Mg2BeHgZn2Te6 (C2) was studied in DFT (PBEsol), where its hole mass (harmonic mean over directions) equals 0.263 m_e, its shear modulus (Hill average) equals 18.18 GPa, its Young's modulus (Hill average) equals 48.03 GPa, its highest zone-centre vibration of the computed cell equals 438.2 cm⁻¹, its energy of mixing from MgHgZnTe3 and MgBeZnTe3 in the Imm2 structure equals -7.389 meV/atom and its Poisson's ratio (Hill average) equals 0.321.